Task: estimate the r2SCAN result for TaW (Fd-3m).
Answer: length of lattice vector a 6.456 Å, ρ 18.01 g cm⁻³ and mean NN distance 2.796 Å

Q: What does r2SCAN give for Ga4As2BiP (I-4) (biaxial ε_∥ = +0.8%, (110) plane)?
A: The length of lattice vector a is 5.788 Å, the lattice parameter c is 11.64 Å, the ρ is 5.697 g cm⁻³, the mean NN distance is 2.463 Å, the minimum first-shell coordination distance d_min of Ga is 2.411 Å and the first-shell Ga bond distance (max.) is 2.678 Å.

Q: What does r²SCAN+D3(BJ) give for AuF2 (Cmce)?
A: The length of lattice vector a is 5.948 Å, the lattice constant b is 5.888 Å, the lattice parameter c is 5.201 Å, the ρ is 8.566 g cm⁻³, the mean NN distance is 2.088 Å and the minimum first-shell coordination distance d_min of F is 2.088 Å.

Task: estimate the r2SCAN result for Sc4Se3STe2 (C2).
Answer: length of lattice vector a 6.619 Å, lattice constant b 12.65 Å, lattice parameter c 6.619 Å, ρ 4.400 g cm⁻³, mean NN distance 2.678 Å and angle β between the conventional lattice vectors a and c 106.5 degrees